DFT results

formula  case  method  remark  result
Al₂O₃ on In₃GaZn₂O₈ (both amorphous)  Ga atom (bonded to 4 O at 1.80 to 1.91 Å; 2.5 Å from the defect's centre; 0.5 Å into the amorphous In3GaZn2O8 from the interface) at an O vacancy with added F (charge +1; 1.8 Å into the amorphous Al2O3 from the interface) in a stack  PBEsol ΔSCF on HSE06 geometries  atoms' shifts narrowly missed their lab check; one small model of the interface; includes a wider rearrangement of the stack  core-level Ga 2p binding-energy shift (relative to the mean line inside the amorphous In3GaZn2O8 without the defect) 0.26 eV; initial-state part of the Ga 2p shift (relative to the mean line inside the amorphous In3GaZn2O8 without the defect) 0.09 eV; final-state (screening) part of the Ga 2p shift (relative to the mean line inside the amorphous In3GaZn2O8 without the defect) 0.17 eV
amorphous mixed oxide of indium, gallium and zinc in the atomic proportions 1:3:2  nearest metal to an H on metal at an O vacancy holding two H (charge 0)  LAK ΔSCF on r2SCAN geometries  not checked against measurements; a learned potential made the glass; some sites aren't minima in HSE06; some sites include a lasting rearrangement of the glass  core-level Ga 2p binding-energy shift (relative to its element's mean in the defect-free film, mean over 10 sites where that is Ga) 0.07 eV; core-level Ga 2p binding-energy shift (relative to its element's mean in the defect-free film, lowest of 10 sites where that is Ga) -0.36 eV; core-level Ga 2p binding-energy shift (relative to its element's mean in the defect-free film, highest of 10 sites where that is Ga) 0.57 eV; scatter (1σ) of the core-level Ga 2p binding-energy shift (over 10 sites where that is Ga) 0.30 eV
amorphous In-Ga-O with In:Ga = 1:5  Ga atom (neighbours O at 1.82, 1.84 and 1.87 Å; H at 1.58 Å; nearest metal Ga at 3.02 Å; 1.58 Å from the defect) at an O vacancy holding one H (charge +1; as H on metal; the missing O was bonded to 3 Ga; nearest metals Ga at 1.5 Å, Ga at 1.9 Å, Ga at 3.4 Å, Ga at 3.6 Å and Ga at 3.6 Å)  r2SCAN ΔSCF  not checked against measurements; a learned potential made the glass; includes a lasting rearrangement of the glass; without the cell's charged background, about 0.2 eV higher per unit of positive charge  core-level Ga 2p binding-energy shift (relative to its element's mean in the defect-free film) 0.29 eV
amorphous Ga-Zn-O with Ga:Zn = 1:2  Ga atom (neighbours O at 1.76, 1.77 and 1.79 Å; nearest metal Zn at 2.84 Å; 2.59 Å from the defect) at an O vacancy (charge +2; the missing O was bonded to 1 Ga and 2 Zn; nearest metals Zn at 1.7 Å, Ga at 2.6 Å, Zn at 3.1 Å, Zn at 3.2 Å and Ga at 3.3 Å)  HSE06 ΔSCF on r2SCAN geometries  not checked against measurements; a learned potential made the glass; without the cell's charged background, about 0.2 eV higher per unit of positive charge  core-level Ga 2p binding-energy shift (relative to its element's mean in the defect-free film) 0.77 eV
amorphous mixed oxide of indium, gallium and zinc in the atomic proportions 3:2:1  Ga atom (with a share of the trapped electrons; neighbours O at 1.90, 1.94, 1.96 and 2.14 Å; nearest metal In at 2.60 Å; 2.17 Å from the defect) at an O vacancy with one H 2.3 Å away (charge -1; as H on metal; the missing O was bonded to 2 In and 2 Ga; the metals nearest to the vacant site are In at 1.8 Å, Ga at 2.2 Å, In at 2.4 Å, Ga at 2.4 Å and In at 2.8 Å)  LAK ΔSCF on r2SCAN geometries  not checked against measurements; a learned potential made the glass; metals trap two of the electrons, and in HSE06 such forms are almost never as stable as charge +1; without the cell's charged background, about 0.2 eV higher per unit of positive charge  core-level Ga 2p binding-energy shift (relative to its element's mean in the defect-free film) 0.00 eV
amorphous Ga-Zn-O with Ga:Zn = 1:1  Ga atom (neighbours O at 1.81, 1.81, 1.94 and 1.99 Å; nearest metal Zn at 2.95 Å), quenched sample no. 4, free of defects  HSE06 ΔSCF on r2SCAN geometries  not checked against measurements; a learned potential made the glass  core-level Ga 2p binding-energy shift (relative to its element's mean in the defect-free film) 0.39 eV
amorphous SiO2 on amorphous InGaZnO4  Ga atom (bonded to 4 O at 1.82 to 1.90 Å; 3.8 Å from the defect's centre; 2.8 Å into the amorphous InGaZnO4 from the interface) at interstitial O (charge 0; 6.2 Å into the amorphous InGaZnO4 from the interface) in a stack  HSE06 ΔSCF  atoms' shifts narrowly missed their lab check; one small model of the interface; includes a wider rearrangement of the stack; atoms move off their sites  core-level Ga 2p binding-energy shift (relative to the same atom without the defect) -0.01 eV
amorphous mixed oxide of indium, gallium and zinc in the atomic proportions 4:1:1  Ga atom (neighbours O at 1.82, 1.83, 1.85 and 1.88 Å; nearest metal In at 3.04 Å), quenched sample no. 7, free of defects  HSE06 ΔSCF on r2SCAN geometries  not checked against measurements; a learned potential made the glass  core-level Ga 2p binding-energy shift (relative to its element's mean in the defect-free film) -0.37 eV
amorphous Ga-Zn-O with Ga:Zn = 2:1  Ga atom (neighbours O at 1.88, 1.90, 1.98 and 2.01 Å; H at 1.65 Å; nearest metal Ga at 2.95 Å; 1.65 Å from the defect) at an O vacancy holding two H (charge +2; as one H on metal and a hydroxyl; the missing O was bonded to 2 Ga and 1 Zn; nearest metals Zn at 1.7 Å, Ga at 1.8 Å, Ga at 3.1 Å, Ga at 3.3 Å and Ga at 3.3 Å)  HSE06 ΔSCF on r2SCAN geometries  not checked against measurements; a learned potential made the glass; includes a lasting rearrangement of the glass; without the cell's charged background, about 0.2 eV higher per unit of positive charge  core-level Ga 2p binding-energy shift (relative to its element's mean in the defect-free film) 0.01 eV
amorphous In-Ga-O with In:Ga = 1:1  Ga atom (neighbours O at 1.84, 2.00, 2.00 and 2.05 Å; H at 1.64 Å; nearest metal In at 3.29 Å; 1.64 Å from the defect) at an O vacancy with one H 3.3 Å away (charge -1; as H on metal; the missing O was bonded to 1 In and 2 Ga; the metals nearest to the vacant site are In at 1.5 Å, Ga at 1.7 Å, Ga at 2.7 Å, Ga at 3.5 Å and In at 3.7 Å)  HSE06 ΔSCF on r2SCAN geometries  not checked against measurements; a learned potential made the glass; metals trap two of the electrons, and in HSE06 such forms are almost never as stable as charge +1; without the cell's charged background, about 0.2 eV higher per unit of positive charge  core-level Ga 2p binding-energy shift (relative to its element's mean in the defect-free film) 0.11 eV
amorphous In-Ga-O with In:Ga = 2:1  metal atom (of those within 4 Å) whose 1s level changes most at an O vacancy (charge +2)  HSE06 ΔSCF on r2SCAN geometries  not checked against measurements; a learned potential made the glass; without the cell's charged background, about 0.2 eV higher per unit of positive charge; some sites aren't minima in HSE06; some sites include a lasting rearrangement of the glass  core-level Ga 2p binding-energy shift (relative to its element's mean in the defect-free film, mean over 14 sites where that is Ga) 0.27 eV; core-level Ga 2p binding-energy shift (relative to its element's mean in the defect-free film, lowest of 14 sites where that is Ga) -0.19 eV; core-level Ga 2p binding-energy shift (relative to its element's mean in the defect-free film, highest of 14 sites where that is Ga) 0.70 eV
a-InGaZnO₄ (low density, 5.53 g/cc)  Ga atom (neighbours O at 1.80, 1.82 and 1.86 Å; H at 1.69 Å; nearest metal Ga at 3.15 Å; 1.69 Å from the defect) at an O vacancy with one H 3.2 Å away (charge -1; as H on metal; the missing O was bonded to 3 In and 1 Ga; the metals nearest to the vacant site are Zn at 1.4 Å, In at 1.8 Å, In at 2.3 Å, Ga at 3.0 Å and Ga at 3.5 Å)  r2SCAN ΔSCF  not checked against measurements; a learned potential made the glass; metals trap two of the electrons, and in HSE06 such forms are almost never as stable as charge +1; includes a lasting rearrangement of the glass; without the cell's charged background, about 0.2 eV higher per unit of positive charge  core-level Ga 2p binding-energy shift (relative to its element's mean in the defect-free film) 0.07 eV
Si3N4 on the polar faces of GaN  Ga atom (bonded to 1 H at 1.80 Å and 4 N at 1.98 to 2.03 Å; bonded to the added H; 4.0 Å into the GaN from the interface at the N face (000-1) of GaN) at interstitial H (charge -1; 4.7 Å into the GaN from the interface at the N face (000-1) of GaN) in a stack  HSE06 ΔSCF  atoms' shifts narrowly missed their lab check; one small model of the interface  core-level Ga 2p binding-energy shift (relative to the mean line inside the GaN without the defect) -0.60 eV
amorphous In-Ga-O with In:Ga = 1:2  Ga atom (neighbours O at 1.82, 1.84, 1.85 and 1.87 Å; nearest metal Ga at 3.01 Å; 2.05 Å from the defect) at an O vacancy (charge +2; the missing O was bonded to 1 In and 2 Ga; nearest metals Ga at 2.0 Å, Ga at 2.1 Å, In at 2.2 Å, Ga at 3.3 Å and Ga at 3.5 Å)  HSE06 ΔSCF on r2SCAN geometries  not checked against measurements; a learned potential made the glass; without the cell's charged background, about 0.2 eV higher per unit of positive charge  core-level Ga 2p binding-energy shift (relative to its element's mean in the defect-free film) 0.47 eV
amorphous In-Ga-Zn oxide (In:Ga:Zn = 3:1:1)  Ga atom (neighbours O at 1.82, 1.84, 1.84 and 1.88 Å; nearest metal Ga at 3.08 Å), defect-free, quenched sample 6  r2SCAN ΔSCF  not checked against measurements; a learned potential made the glass  core-level Ga 2p binding-energy shift (relative to its element's mean in the defect-free film) -0.23 eV
amorphous mixed oxide of indium, gallium and zinc in the atomic proportions 2:3:1  Ga atom (neighbours O at 1.82, 1.83 and 1.83 Å; H at 1.64 Å; nearest metal Ga at 3.14 Å; 1.64 Å from the defect) at an O vacancy holding two H (charge +2; as one H on metal and a hydroxyl; the missing O was bonded to 1 In and 2 Ga; nearest metals Ga at 1.9 Å, In at 2.1 Å, Ga at 2.5 Å, In at 3.1 Å and Ga at 3.5 Å)  HSE06 ΔSCF on r2SCAN geometries  not checked against measurements; a learned potential made the glass; without the cell's charged background, about 0.2 eV higher per unit of positive charge  core-level Ga 2p binding-energy shift (relative to its element's mean in the defect-free film) 0.05 eV